Calculations on Li4IrO4 (I4/m) with HSE06 (remark: not the ground state) yield a cell parameter a of 7.296 Å, a c lattice constant of 3.547 Å, a density of 4.996 g/cm³, an average nearest-neighbor distance of 1.918 Å and a shortest interatomic distance of 1.900 Å.

Calculations on the neutral point defect V_{Ga} (site 1 of 7) in Mg3Ga13 (Amm2) (32-atom host supercell) with LDA yield a density of states within about 0.4 eV of the Fermi energy of 0.388 states/eV per atom.

Calculations on Zn4STe3 (Cm) with SevenNet-l3i5 (machine-learned potential) yield a bulk modulus B0 of 49 GPa.

Calculations on OsRuP4 (P2/m) with SevenNet-0 (machine-learned potential) yield a Voigt–Reuss–Hill shear modulus of 52.71 GPa, a Young's modulus (Voigt–Reuss–Hill average) of 143.4 GPa, a ν (Hill average) of 0.360, a polycrystalline longitudinal sound velocity of 5.580 km s⁻¹, a transverse sound velocity vt of the polycrystalline aggregate of 2.608 km s⁻¹ and a Debye temperature (elastic) of 355.8 K.

Calculations on Mg4Rh2PtAu (R-3m) with HSEsol yield a density of states within about 0.4 eV of the Fermi energy of 0.177 states/eV per atom.

Calculations on Pt2NiAg(1 1 0) surface (P4/mmm) (slab thickness = 5.8 Å) with PBEsol yield a magnetization M of 0.26 Bohr magnetons per atom.

With PBEsol, we obtain for Mg3ZnO4(1 0 0) surface (P4/nmm) (slab thickness = 4.5 Å) an E_surf of 2.25 J/m2.

Calculations on the neutral point defect V_{Ir} in Zr4IrGa (I422) (24-atom host supercell) with r2SCAN yield a density of states within about 0.4 eV of the Fermi energy of 0.995 states/eV per atom.

Calculations on Mg8Bi(1 0 1) surface (I4/mmm) (slab thickness = 12.1 Å) with HSE06 (remark: doubtful: it includes the strain energy of another functional's geometry) yield an E_surf of 0.68 J/m2.

Calculations on TbGa2 (P6/mmm) with HISS yield a magnetization M of 2.08 Bohr magnetons per atom.

With LDA, we obtain for a sheet of Ni2SnTe2 (P6_3/mmc) (number of layers: 3) a density of states within about 0.2 eV of the Fermi energy of 0.618 states/eV per atom.

Calculations on a sheet of Pt2Se3Te (P2_1/m) (1L nanosheet) with LDA yield an ionization potential of 5.41 eV.

With MACE-MPA-0+D3(BJ) (machine-learned potential), we obtain for the neutral point defect He_{i} in InSbCl6 (P312) (24-atom simulation cell, with respect to the elemental phases) a formation energy of 0.03 eV.

Calculations on Co3Ni3Cu (P6_3/m) with EAM (force field) yield an elastic stiffness constant C44 of 57.29 GPa, a ν (Hill average) of 0.317, a polycrystalline longitudinal sound velocity of 5.424 km s⁻¹, a transverse sound velocity vt of the polycrystalline aggregate of 2.806 km s⁻¹ and a Debye temperature (elastic) of 418.6 K.

With vdW-DF2, we obtain for a neutral Si vacancy (site 1 of 6) in Sn3Ge7Si6 (R3m) (48-atom cell, from the pure elements) (remark: doubtful: it includes the strain energy of another functional's geometry) a formation energy of 1.51 eV.

With r2SCAN, we obtain for Al substituting for Zn (site 3 of 3) in CdZn6O7 (Imm2) (1 in 12) a cell parameter a of 3.240 Å, a lattice parameter b of 22.91 Å, a c lattice constant of 4.634 Å, a doped-site bond distance d_avg, averaged over the 4 nearest neighbours of 1.789 Å and a lattice volume change on a per-atom basis of -0.411 %.

Calculations on the point defect Bi_{Sn} in RhSn2 (I4/mcm) (on 1 of 16 sublattice sites) with r2SCAN yield a cell parameter a of 6.446 Å, a c lattice constant of 5.753 Å, a doped-site bond distance d_avg, averaged over the 15 nearest neighbours of 3.273 Å and a lattice volume change on a per-atom basis of 1.122 %.

With r2SCAN, we obtain for the neutral point defect V_{Al} (14-fold site) in Rh2NiAl3 (P4/mmm) (24-atom host supercell) a density of states within about 0.4 eV of the Fermi energy of 0.307 states/eV per atom.

With HSE06, we obtain for Zr2TaNbNi4Ge8 (I4mm) (remark: doubtful: a missing or small moment may come from starting with too little spin, or none) a density of states within about 0.4 eV of the Fermi energy of 0.495 states/eV per atom.

Calculations on InGaAl3Sb5(0 1 0) surface (Imm2) (slab thickness = 6.6 Å) with HSEsol yield a calculated band-gap energy of 0.46 eV.

With PBEsol+U, we obtain for uranium trioxide(1 0 0) surface (P2_12_12_1) (slab thickness = 10.4 Å) an E_surf of 0.68 J/m2.

Calculations on a neutral In vacancy (site 7 of 7) in In7GaSe8 (P3m1) (48-atom cell, from the pure elements) with MACE-MPA-0+D3(BJ) (machine-learned potential) yield a formation energy of 1.97 eV.

With HSE06, we obtain for a neutral Pt vacancy (site 1 of 3) in Sr2Pt4PdGa3 (P-4m2) (30-atom cell, from the pure elements) (remark: doubtful: it includes the strain energy of another functional's geometry) a formation energy of 1.94 eV.

Calculations on a neutral K vacancy in RbKCaH4 (I4mm) (35-atom cell) with AM05 yield a total magnetic moment per cell of 1 μ_B and a maximum local spin moment of 0.173 μ_B.

With rev-vdW-DF2, we obtain for a sheet of InBr3 (C2/m) (3 layers) a cleavage energy Ecl of 0.19 J/m2.

Calculations on Sc3Cu2Al(1 0 1) surface (P4/mmm) (slab thickness = 6.1 Å) with WC yield a calculated band-gap energy of 0.00 eV.

With HSE12s, we obtain for Fe3Pt6Mn2Ni (C2/m) (remark: not the ground state) a density of states within about 0.4 eV of the Fermi energy of 0.201 states/eV per atom, a spin polarisation in the vicinity of the Fermi level of -7.80 %, a maximum local spin moment of 4.473 μ_B and an excess enthalpy over a mechanical mixture of P4/mmm FePt2Ni and P4/mmm FePt2Mn of -13.04 meV/atom.

With PBEsol, we obtain for LaCO (C2/m) a cell parameter a of 7.014 Å, a lattice parameter b of 3.968 Å and a c lattice constant of 7.264 Å.

Calculations on CaNbBi2O8(0 1 0) surface (Cmmm) (slab thickness = 7.1 Å) with HSE12 (remark: doubtful: it includes the strain energy of another functional's geometry) yield an E_surf of 0.45 J/m2.

Calculations on Mn10B4GaGe (I422) with r2SCAN yield a density of states within about 0.4 eV of the Fermi energy of 0.498 states/eV per atom, a spin polarisation in the vicinity of the Fermi level of 15.01 %, a maximum local spin moment of 2.858 μ_B and an excess enthalpy over a mechanical mixture of I4/mcm Mn5B2Ga and I4/mcm Mn5B2Ge of -0.491 meV/atom.

With BEEF-vdW, we obtain for SrPtCuAl5(0 1 0) surface (Imm2) (slab thickness = 7.3 Å) (remark: doubtful: it includes the strain energy of another functional's geometry) an E_surf of 1.22 J/m2.

With HSE06, we obtain for the neutral point defect V_{S} (site 1 of 4) in Cd4HgS4Se (Cm) (30-atom host supercell) a calculated largest energy gap near the Fermi level of 1.392 eV and a calculated energy of the lowest unoccupied state relative to the highest occupied state of 1.392 eV.